orthorhombic HfO2 [Pca21, #29], Al-Y pair (Al_Hf–Y_Hf), charge -1, spin 1/2, about C1 symmetry, nucleus: O with 1 Al at 1.99 Å, 2 Hf at 2.06 to 2.19 Å and 1 O at 2.28 Å, 2.28 Å from the atom with the most spin | r2SCAN on HSE06 geometries (remark: this charge is never the stable one; the electron may be partly the host's own; in a test radical the isotropic part was over 25% off the all-electron value) | ¹⁷O Fermi contact term -63.1 MHz | anisotropic ¹⁷O hyperfine coupling constant b (A∥ = a + 2b) -46.1 MHz
Mn adatom at a close-packed Pt(100) step | transition-state theory on r2SCAN+rVV10 (remark: this method missed its lab check on barriers) | rate constant k(25 °C) per path for terrace hops 0.0041 s⁻¹ | rate constant k(100 °C) per path for terrace hops 4.2 s⁻¹ | rate constant k(250 °C) per path for terrace hops 11000 s⁻¹ | rate constant k(400 °C) per path for terrace hops 920000 s⁻¹
rock salt AlN with Li on 12.5% of the cation sites and V on 12.5% of the cation sites, stress-free, one quasi-random Al36Li6V6N48 cell | r2SCAN+rVV10 (remark: not checked against measurements) | a 4.060 Å
gas-phase ion-pair formation e⁻ + Ge(allyl)Me3 → Ge(allyl)Me2⁺ + CH3⁻ + e⁻ | CCSD(T)//ωB97X-D3(BJ) (remark: not checked against measurements) | thermodynamic energy threshold E_thr at 0 K 9.48 eV
interstitial Sr in p-OSG (SiCOH), CH3/Si = 2/3, +2 charge state, average over supercells | r2SCAN meta-GGA (remark: not checked against measurements; the glass is a bond-switching model) | barrier for 10 Å migration out of its deepest site 1.34 eV
a-InZnO (In:Zn = 1:3), O atom (bonded to 1 In and 3 Zn; 2.51 Å from the defect) at an O vacancy with one H 4.1 Å away (charge -1; as H on metal; the missing O was bonded to 1 In and 3 Zn; the metals nearest to the vacant site are In at 1.4 Å, Zn at 1.8 Å, Zn at 2.1 Å, Zn at 2.7 Å and Zn at 3.3 Å) | r2SCAN meta-GGA (remark: such values missed their lab check; a learned potential made the glass; it may ionize in a larger cell; metals trap two of the electrons, and in HSE06 such forms are almost never as stable as charge +1) | C_Q (e²qQ/h) of ¹⁷O -1.24 MHz | ηQ 0.33
diamond cubic Si, Te-Zn pair (Te_Si–Zn_Si), charge +1, spin 1/2, about Cs symmetry, nucleus: Si with 4 Si at 2.35 to 2.36 Å, 3.79 Å from the atom with the most spin, mean of 2 alike | HSE06 hybrid DFT (remark: probably depends on the cell's size; the isotropic part lacks core polarization) | A_iso(²⁹Si) -5.39 MHz | axial spin-dipolar term b of the ²⁹Si A-tensor (A∥ = a_iso + 2b) -3.10 MHz
GaF3(01-12) slab at its fivefold-coordinated site, reaction Ga* + 3 F* + 3 Htfac(g) → Ga vacancy + Ga(tfac)3(g) + 3 HF(g) (tfac = trifluoroacetylacetonate) at a top Ga atom (originally bonded to 5 F), lateral cell area of 2.01 nm² | HSE06-D3(BJ)//r2SCAN+rVV10 (remark: r2SCAN+rVV10 missed its lab check on which materials etch) | net reaction energy per atom removed 2.96 eV
otherwise uncovered (110) surface of GaSb, reaction PH2* + H* → PH* + H2(g) (elimination from an adsorbed fragment; the group's H leaves with the other site's H) at two bonded surface atoms (Ga-PH2 and Sb-H), 1.58 nm² slab cell | RPBE//r2SCAN+rVV10 (remark: not checked against measurements; a higher saddle may lie on the way) | activation energy barrier (Ea) 1.17 eV | reverse barrier from the adsorbed products 0.86 eV
reaction Mo((CH3)3CN)2(N(CH3)2)2* → Mo((CH3)3CN)(N(CH3)2)2* + (CH3)3CN* on Si-terminated Mo3Si(110) | harmonic transition-state theory on r2SCAN+rVV10//rev-vdW-DF2 (remark: the same calculation in rev-vdW-DF2 missed its lab check on barriers; the barrier may be far too high, as the path may not begin at the reactant's lowest pose) | decadic logarithm of the forward rate coefficient in s⁻¹ at 200 °C -3.8 | decadic logarithm of the forward rate coefficient in s⁻¹ at 300 °C -1.0 | decadic logarithm of the forward rate coefficient in s⁻¹ at 400 °C 1.0
C3≡Si• dangling bond near the SiO2/4H-SiC polar-face interfaces, model 3, 0.6 Å into the 4H-SiC from interface 1, the Si face, (0001), of 4H-SiC against SiO2, total charge 0, reaction: Si• + HF → Si-F + H | HISS (remark: one path at one site in one model; the released atom ends up bonded, not free; not checked against measurements) | initial-state energy on the reaction path, measured from the bare neutral dangling bond and isolated HF -0.14 eV | ETS − E(DB⁰) − E(HF, gas) 1.14 eV | relative energy of the final state (zero: separated neutral dangling bond and HF gas molecule) -3.03 eV
MgO [Fm-3m], N on O's site next to a vacancy of Mg, charge +1, Cs symmetry | HSE06 at r2SCAN's lattice | length of the defect's N-O bond 1.290 Å
zinc blende SZn, Co dopant on a Zn site, total spin moment of 3 μB in the 0 charge state and 2 μB in the -1 charge state | HISS (remark: this method missed its lab check) | acceptor ionization energy (0/−1) 3.34 eV | (0/−1) defect level below the bottom of the conduction band 0.59 eV
strontium on the hafnium sublattice at the 90-degree head-to-tail (011) domain wall in Pca21-phase HfO2, b↔c twin, twin operation (a,c,b), charge state -2, defect at (0, 0, 0) in the nonpolar parent cell, wall area 74 Å² per defect, O atoms remain in their cation tetrahedra during wall motion | PBEsol on r2SCAN+rVV10 geometries (remark: not checked against measurements) | domain-wall motion barrier without the defect, for the same wall area 0.079 eV
rock salt AlN with Ga on 4.17% of the cation sites and Lu on 4.17% of the cation sites, stress-free, one quasi-random Al44Ga2Lu2N48 cell | HSE06 on r2SCAN+rVV10 geometries (remark: this method missed its lab check) | theoretical electronic band gap (counting any defect levels) 5.24 eV
ordered Hf0.5Zr0.5O2 [Pc, #7], Co dopant on a Hf site, polar orthorhombic phase, Hf and Zr in alternate (001) planes, charge -2, spin 3/2, about C1 symmetry, nucleus: O with 2 Zr at 2.11 to 2.21 Å, 1 Co at 2.14 Å and 1 Hf at 2.19 Å, 2.14 Å from the atom with the most spin | r2SCAN on HSE06 geometries | eQV_zz/h at the ¹⁷O nucleus -0.77 MHz | Voronoi spin population of the atom 0.036 electrons
aqueous cleavage of the Hf-O bond of Hf(OH)3-OZr(OH)3 (a cluster model of doped or mixed HfO2) by acid hydrolysis with H3O⁺, with 3 extra water molecules treated explicitly, 1 mol L⁻¹ etchant, via hydrolysis | ωB97M-V/C-PCM//B3LYP-D4 (remark: this method missed its lab check; a lower path may exist; the metal has fewer neighbors than in many solids, so may react far more easily than its film; the metal may hold too few waters; ωB97M-V's barriers on metals are below measured ones; forms with a further bridge, which can be much lower, were left out) | activation free energy at 25 °C (largest rise from the reactants or any earlier minimum) 76.2 kJ mol⁻¹ | log10 k (Eyring, per bond, k in s⁻¹, 25 °C, 1 M etchant) -0.6
clean (010) surface of β-Ga2O3, surface O atom (bonded to 4 Ga; 1.6 Å below the adsorbate-free surface's top heavy atom) beside reacted AsH3 (split into AsH2 (on Ga) and H (on O)), adsorbed at a surface density of 0.73 × 10¹⁴ per cm² | r2SCAN+rVV10 (remark: the surface is metastable, as it has a lower form; other products may be lower) | min. O-Ga bond distance 1.92 Å | largest bond length d(O–Ga) 2.14 Å
Ge dangling bond backed by two Si and one Ge near the interface of SiO2 on relaxed Si0.5Ge0.5(001), 0.5 Å into the Si0.5Ge0.5 from interface 2, total charge 0, reaction: Ge-H + HF → Ge-F + H2 | r2SCAN+rVV10 + transition-state theory with a kT/h prefactor (remark: one path at one site in one model; the products have a lower arrangement; not checked against measurements) | log10(k_reverse [s⁻¹]) at 125 °C, incl. ZPE 0.4 | log10(k_reverse [s⁻¹]) at 400 °C, incl. ZPE 5.7
short-circuited metal-insulator-metal stack (metal: W(110), insulator: wurtzite AlN(0001)), 8 cation planes thick, bcc W strained to fit the film, abrupt single-domain model, polarized from bottom to top, with one N vacancy in the outermost layer at the top interface, one per 42 Å², neutral cell, planes counted from the interface that the polarization points away from | r2SCAN+rVV10 (remark: not checked against measurements) | g(EF) for cation layer 1 0.013 per eV per cation | g(EF) for cation layer 2 0.0010 per eV per cation | g(EF) for cation layer 3 0.00011 per eV per cation | g(EF) for cation layer 4 3.4e-05 per eV per cation | g(EF) for cation layer 5 0.00016 per eV per cation | g(EF) for cation layer 6 0.0017 per eV per cation
grain-boundary diffusion of Ir along the (11-21)[1-100] symmetric tilt boundary of hcp Ru | r2SCAN meta-GGA (remark: this method missed its lab check) | activation enthalpy of diffusion in the [1-100] direction, including any defect formation enthalpy 3.32 eV | activation enthalpy of diffusion in the [11-2-6] direction, including any defect formation enthalpy 3.35 eV | activation energy in the easiest direction minus the bulk value -2.07 eV | difference between grain-boundary and bulk activation energies plus segregation energy (lowest-barrier direction) -2.07 eV
bilayer of α-In2Se3-type Al2Te3 (fourfold side down) on α-In2Se3-type Al2Te3 (fourfold side up) in AcBbA AcCbA stacking, atomic planes listed from the bottom, A/B/C for anions and a/b/c for cations | DFT-LDA (remark: not checked against measurements) | energy relative to AcBbA BaAcB stacking 72.96 meV per unit cell | perpendicular distance between facing atomic planes of neighbouring layers 4.201 Å
Mo [Im-3m], Al-Ti pair (Al on Mo's site and Ti on Mo's site), 108-site supercell, 3.10 Å apart, on lattice sites 3.15 Å apart, sharing 4 host neighbours | RPBE on rescaled r2SCAN geometries (remark: the same calculation in r2SCAN missed its lab check on indium's pairs in Cu and Ag) | binding energy Eb (positive values indicate an attractive interaction) -0.094 eV
a-InGaZnO (In:Ga:Zn = 1:1:4), Zn atom (neighbours O at 1.94, 1.95 and 2.04 Å; H at 1.71 Å; nearest metal Ga at 2.76 Å; 1.71 Å from the defect) at an O vacancy holding one H (charge 0; as H on metal; the missing O was bonded to 1 In and 2 Zn; nearest metals Zn at 1.8 Å, Zn at 1.9 Å, In at 2.5 Å, Zn at 2.8 Å and In at 3.0 Å) | HSE06 on r2SCAN geometries (remark: a learned potential made the glass; this form is never the stable one in HSE06) | s-projected atomic spin population (PAW sphere) 0.003 electrons | atomic p spin population (PAW sphere) 0.005 electrons | nd↑ − nd↓ in the atom's PAW sphere 0.006 electrons